DFT results

Sc2Sb2SeTe5 (Cm), sheet, 2 layers by MACE-MPA-0+D3(BJ) (machine-learned potential) => energy of cleavage 0.50 J/m^2